Task: estimate the DD-RSH-CAM result for Cl on O's site in YAG (Y3Al5O12) in Ia-3d.
Answer: shortest Cl–Al bond length, q = +1 2.15 Å, Cl dopant offset from the lattice site at q = +1 0.25 Å, shortest Cl–Al bond length, q = 0 2.16 Å, Cl dopant offset from the lattice site at q = 0 0.20 Å, shortest Cl–Al bond length, q = -1 2.33 Å and Cl dopant offset from the lattice site at q = -1 0.30 Å

Task: estimate the DD-RSH-CAM result for a Cl interstitial in zinc-blende AlP in #216.
Answer: shortest Cl–Al bond length, q = +1 2.17 Å